Calculated properties

When a free-standing (112) slab of tetragonal (P42/nmc) Hf₀.₅Zr₀.₅O₂ with 8 cation layers (uncapped, strained -3% along both in-plane axes, Hf and Zr each occupying every other cation plane, face indexed on a 3.6 × 3.6 × 5.2 Å lattice) is calculated with r2SCAN on r2SCAN+rVV10 geometries (remark: not checked against measurements; the film left that phase as it relaxed, and what it became depends on the search), the excess energy per surface area (mean of both faces, relative to the equally strained crystal) is 1.496 J/m², the energy relative to the bulk monoclinic (P21/c) phase without strain is 587.0 meV per cation and the magnitude of the difference between its faces' vacuum levels is 0.00 eV.

When a freestanding AlN thin film with (0001) orientation and 3 cation layers derived from the wurtzite structure (P63mc) (bare, faces named by its polarization as cut) is calculated with HSE06 on r2SCAN+rVV10 geometries (remark: not checked against measurements; the film left that phase as it relaxed, and what it became depends on the search), the excess energy per surface area (mean of both faces, relative to the crystal) is 1.774 J/m², the energy relative to the bulk wurtzite (P63mc) phase is 614.9 meV per cation and the vacuum level at the polarization's positive face minus that at its negative face is 0.00 eV.

When a free-standing (112) slab of tetragonal (P42/nmc) HfO₂ with 8 cation layers (hkl for a 3.6 × 3.6 × 5.2 Å cell, surface substitution of 1 × (2 N for 3 O) per 36 Å² cell per side) is calculated with LDA on r2SCAN+rVV10 geometries (remark: not checked against measurements; the film left that phase as it relaxed, and what it became depends on the search), the excess energy per surface area (mean of both faces, relative to the crystal and free NH3 and H2O at 0 K) is 3.691 J/m², the energy relative to the bulk monoclinic (P21/c) phase and free NH3 and H2O at 0 K is 1161.9 meV per cation, the energy change from the bare film (per 3 O replaced by 2 N, taking up NH3 and giving off H2O, negative if favorable) is 4.038 eV and the magnitude of the difference between its faces' vacuum levels is 0.02 eV.

We ran r2SCAN+rVV10 on an m-ZrO₂ (111) slab in vacuum (P21/c, 2 cation layers) (clean slab with optimized in-plane lattice vectors, areas as cleaved) (remark: not checked against measurements; the film left that phase as it relaxed, and what it became depends on the search) and found that its excess energy per surface area (mean of both faces, relative to the crystal) is 1.044 J/m², its energy relative to the bulk monoclinic (P21/c) phase is 804.7 meV per cation and its magnitude of the difference between its faces' vacuum levels is 0.00 eV.

When a freestanding ZnO thin film with (0001) orientation and 7 cation layers derived from the wurtzite structure (P63mc) (nothing adsorbed on either face) is calculated with PBEsol on r2SCAN+rVV10 geometries (remark: not checked against measurements; unsure, as the film's gap is nearly or fully closed in r2SCAN+rVV10; includes the effect of the field from its faces' net charge), the excess energy per surface area (mean of both faces, relative to the crystal) is 1.729 J/m² and the energy relative to the bulk wurtzite (P63mc) phase is 278.7 meV per cation.